Computed values

GGA-PBEsol predicts that Ag substituting for Sr in SrAl4O7 in C2/c (1 in 4) has a net spin magnetization integrated over the cell of 1 μ_B and a largest atomic spin magnetic moment of 0.435 μ_B.